Calculated properties

Q: What does PBE give for InGaAsSb (space group #160)?
A: The lattice constant a is 4.385 Å, the lattice constant c is 21.68 Å, the density is 5.259 g/cm³, the mean distance to the nearest neighbour is 2.655 Å, the shortest distance from As to its first shell of neighbours is 2.630 Å and the longest distance from As to its first shell of neighbours is 2.671 Å.